| compound | space group | system | method | volume [Å³/atom] |
|---|---|---|---|---|
| Ga4AlAsBi4 | Imm2 | - | DFT (PBEsol) | 29.8 |
| Zr2Mo2CN3 | Imm2 | +1% uniaxial strain along [010] | DFT (PBEsol) | 11.2 |
| gadolinium yttrium aluminum oxide (GdY3Al4O12) | Pm | - | r2SCAN meta-GGA | 10.2 |
| intermetallic Pt4Co2PdNi | Amm2 | - | EAM (force field) | 13.4 |